Crystal & Space group & Method & Calculated bandgap [eV] \\
\hline
IrLaLu$_{5}$S$_{2}$ & Amm2, no. 38 & HSE06 & 0.00 \\